Crystal & Case & Method & Shortest bond length between an O atom of the adsorbate and an Ru atom of the surface [angstrom] \\
\hline
oxygen atom bound to the bare ruthenium(10-10) surface & coverage 1.09 per nm² & RPBE & 2.03 \\